compound; case; functional; remark; result
free-standing (010) slab of polar orthorhombic (Pca21) HfO₂ with 7 cation layers; polar axis: c, adsorbates: none; r2SCAN+rVV10; not checked against measurements; "average Bader charge on the cations of cation plane 1, counting from the surface of higher vacuum energy 2.57 e; average Bader charge on the cations of cation plane 2, counting from the surface of higher vacuum energy 2.65 e; average Bader charge on the cations of cation plane 3, counting from the surface of higher vacuum energy 2.66 e; average Bader charge on the cations of cation plane 4, counting from the surface of higher vacuum energy 2.66 e; average Bader charge on the cations of cation plane 5, counting from the surface of higher vacuum energy 2.66 e; average Bader charge on the cations of cation plane 6, counting from the surface of higher vacuum energy 2.64 e"
2-cation-layer free-standing (001) slab of α-PbO₂-structured GeO₂ (Pbcn); clean slab, indexed to a 4.3 × 5.3 × 4.8 Å bulk cell; r2SCAN+rVV10; "not checked against measurements; the film left that phase as it relaxed, and what it became depends on the search"; mean cation q_Bader (cation layer 1 from the surface, two-face average) 2.48 e
freestanding AlN thin film with (0001) orientation and 6 cation layers derived from the wurtzite structure (P63mc); 2×2 lateral cell of 33 Å², positive face decorated with NH₂⁻ and negative face with H⁺, 2 per face per cell; r2SCAN+rVV10; not checked against measurements; "average net cation charge from Bader analysis in cation layer 1, counted from the face with positive bound charge 2.41 e; average net cation charge from Bader analysis in cation layer 2, counted from the face with positive bound charge 2.42 e; average net cation charge from Bader analysis in cation layer 3, counted from the face with positive bound charge 2.42 e; average net cation charge from Bader analysis in cation layer 4, counted from the face with positive bound charge 2.42 e; average net cation charge from Bader analysis in cation layer 5, counted from the face with positive bound charge 2.42 e; average net cation charge from Bader analysis in cation layer 6, counted from the face with positive bound charge 2.42 e"
freestanding (001)-oriented rutile TiO₂ (P42/mnm) film 16 cation layers thick; nothing adsorbed on either face; r2SCAN+rVV10; not checked against measurements; "mean cation q_Bader (cation layer 1 from the surface, two-face average) 2.22 e; mean cation q_Bader (cation layer 2 from the surface, two-face average) 2.33 e; mean cation q_Bader (cation layer 3 from the surface, two-face average) 2.33 e; mean cation q_Bader (cation layer 4 from the surface, two-face average) 2.35 e; mean cation q_Bader (cation layer 5 from the surface, two-face average) 2.35 e; mean cation q_Bader (cation layer 6 from the surface, two-face average) 2.36 e"